DFT results

β-Ga2O3 in #12, Ag_Ga, charge 0, spin 1, on the Ga site with 6 O at a mean 2.00 Å, about Cs symmetry, nucleus: Ag with 6 O at 2.08 to 2.18 Å, part of the defect and with the most spin by hybrid DFT (HSE06) (remark: transition-metal guests' couplings missed their lab check; the orbital term is left out, and may be large) -> anisotropic ¹⁰⁷Ag hyperfine constant b (A_∥ = a + 2b) 3.01 MHz